First-principles data

Crystal, Case, Method, Remark, Result
gaseous YI2(OH), name: hydroxodiiodoyttrium, ωB97M-V//ωB97X-D3(BJ), -, I 5p share of the orbital emptied by vertical ionization 96 %; root-mean-square radius of the orbital emptied by vertical ionization 2.8 Å
wurtzite AlN co-doped with Zn (16.7% of cation sites) and Si (16.7% of cation sites), "(0001) film, 0% epitaxial strain, one Al32Zn8Si8N48 SQS supercell", HSE06 on r2SCAN+rVV10 geometries, this method missed its lab check, calculated band gap (counting any defect levels) 3.97 eV